Computed values

According to PBEsol on rescaled r2SCAN geometries, the F-O pair (F off-centre on a vacant Rh site and interstitial O) in Rh (Fm-3m) (108-site supercell) (remark: not checked against measurements; may include binding to the vacancy beside F; the interaction reaches far, so further shells and periodic images may matter; only an order of magnitude, with no vibrational entropy) has a common logarithm of the equilibrium pair formation constant at 100 °C (pairs over the product of unbound solutes, each normalised per host atom, at infinite dilution) of 17.9 and a common logarithm of the equilibrium pair formation constant at 400 °C (pairs over the product of unbound solutes, each normalised per host atom, at infinite dilution) of 9.8.
According to RPBE on rescaled r2SCAN geometries, the C-O pair (interstitial C and interstitial O) in Ru (P63/mmc) (96-site supercell) (remark: not checked against measurements; may not be converged with the cell's size; only an order of magnitude, with no vibrational entropy) has a common logarithm of the equilibrium pair formation constant at 100 °C (pairs over the product of unbound solutes, each normalised per host atom, at infinite dilution) of 1.1 and a common logarithm of the equilibrium pair formation constant at 400 °C (pairs over the product of unbound solutes, each normalised per host atom, at infinite dilution) of 1.0.
At the RPBE on rescaled r2SCAN geometries level, the B-O pair (interstitial B and interstitial O) in Mo (Im-3m) (108-site supercell) (remark: not checked against measurements; the interaction reaches far, so further shells and periodic images may matter; only an order of magnitude, with no vibrational entropy) shows a common logarithm of the equilibrium pair formation constant at 100 °C (pairs over the product of unbound solutes, each normalised per host atom, at infinite dilution) of 7.0 and a common logarithm of the equilibrium pair formation constant at 400 °C (pairs over the product of unbound solutes, each normalised per host atom, at infinite dilution) of 4.2.